DFT results

Compound	Symmetry	Method	max. principal BEC of Ti [e]
Mn2TiO4	P4_322	derived from Berry phases for the Born charges (r²SCAN+U)	6.27
Li2MnTi3O8	P31c	derived from Berry phases for the Born charges (r²SCAN+U)	7.25